{"formula": "bare (0001) surface of α-Al2O3", "case": "surface Al atom (bonded to 6 O; 0.7 Å below the adsorbate-free surface's top heavy atom) beside reacted SiMeCl3 (split into CH3Cl2Si (on Al and O) and Cl (on Al)), coverage 0.73 per nm²", "xc": "r2SCAN ΔSCF on r2SCAN+rVV10 geometries", "remark": "its lab check passed, but had no case like this; other products may be lower", "core-level Al 2p3/2 binding-energy shift (relative to the substrate's own line) [eV]": 0.14, "initial-state part of the Al 2p3/2 shift (relative to the substrate's own line) [eV]": 0.04, "final-state (screening) part of the Al 2p3/2 shift (relative to the substrate's own line) [eV]": 0.10}
{"formula": "bare RuAl(110)", "case": "surface Al atom (bonded to 6 Ru and 3 Al, and to 2 C and Co of the adsorbate; 0.2 Å below the adsorbate-free surface's top heavy atom) beside intact adsorbed dicobalt hexacarbonyl tert-butylacetylene, coverage 1.00 per nm²", "xc": "r2SCAN ΔSCF on r2SCAN+rVV10 geometries", "remark": "its lab check passed, but had no case like this; at best metastable, as a reacted form is lower", "core-level Al 2p3/2 binding-energy shift (relative to the substrate's own line) [eV]": 0.70, "initial-state part of the Al 2p3/2 shift (relative to the substrate's own line) [eV]": 0.71, "final-state (screening) part of the Al 2p3/2 shift (relative to the substrate's own line) [eV]": -0.01}
{"formula": "bare AlN(10-10)", "case": "surface Al atom (bonded to 3 N, and to S of the adsorbate; level with the adsorbate-free surface's top heavy atom; Al-N 1.80 to 1.92 Å, Al-adsorbate S 2.54 Å) beside reacted EtSH (split into C2H5S (on Al) and H (on N)), coverage 1.08 per nm²", "xc": "r2SCAN ΔSCF on r2SCAN+rVV10 geometries", "remark": "its lab check passed, but had no case like this; other products may be lower", "core-level Al 2p3/2 binding-energy shift (relative to the substrate's own line) [eV]": 0.44, "initial-state part of the Al 2p3/2 shift (relative to the substrate's own line) [eV]": 0.46, "final-state (screening) part of the Al 2p3/2 shift (relative to the substrate's own line) [eV]": -0.02}
{"formula": "bare NiAl(110)", "case": "surface Al atom (bonded to 6 Ni and 4 Al, and to Se of the adsorbate; level with the adsorbate-free surface's top heavy atom; one of 2 alike) beside reacted H2Se (split into Se (on Al and Ni) and 2 × H (on Ni)), coverage 1.08 per nm²", "xc": "r2SCAN ΔSCF on r2SCAN+rVV10 geometries", "remark": "its lab check passed, but had no case like this; other products may be lower", "core-level Al 2p3/2 binding-energy shift (relative to the substrate's own line) [eV]": 0.35, "initial-state part of the Al 2p3/2 shift (relative to the substrate's own line) [eV]": 0.51, "final-state (screening) part of the Al 2p3/2 shift (relative to the substrate's own line) [eV]": -0.16}